Simulation summary

With the study of a defect (r2SCAN+rVV10, against HSE06's band edges, with one trapped carrier's self-interaction removed), we obtain for P on S's site in Hg2Cd3SeS4 (space group I-4m2) a defect formation energy (DFE) with EF at the center of the band gap, under defect-favoring growth conditions of 1.50 eV.
Calculations on Y2GeS (space group R-3m) with r2SCAN yield an incompressibility of 74 GPa.
With r2SCAN (on a learned potential's structures, which DFT didn't relax again where its forces were small, with any size correction from that potential's own relaxations), we obtain for ordered Ga0.75Al0.25N (space group Pmn21) (ion: Cu, by: interstitial, directions: 1) a lowest energy barrier for long-range migration of interstitial Cu of 0.751 eV.
With r2SCAN, we obtain for Mg2Ag5Al (space group Pbam) a rigidity modulus of 28 GPa and a Young's modulus E of 76 GPa.
With r2SCAN+rVV10, we obtain for CuMg2AlSe4 (copper magnesium aluminum selenide) (space group I-42m) an elongation of the equilibrium crystal shape of 1.07, a flatness of the equilibrium crystal habit of 1, a surface area fraction of the dominant form on the equilibrium crystal shape of 29 %, a Wulff-averaged surface energy of 0.65 J m-2, a ΔEf (5 nm particle) of -0.953 eV per atom and a Wulff crystal sphericity of 0.94.
Calculations on ScMoO4 (scandium molybdenum oxide) (space group P-1) with PBE0 yield a cell volume per atom of 11.4 Å3/atom.
With PBEsol's harmonic phonons, and in part a learned potential's expansion of a structure that it relaxed and DFT didn't, we obtain for ordered Sr0.5Ca0.5F2 (space group P4/mmm) a zero-point renormalization of the band gap of -743 meV, an Eg(300 K) − Eg(static) of -1047 meV and a temperature coefficient of the band gap near 300 K of -1.850 meV/K.
With r2SCAN+rVV10, we obtain for the (331) surface of Ga3AlSb4 (space group P-43m) (remark: may be polar) a γ_surf of 0.85 J m-2.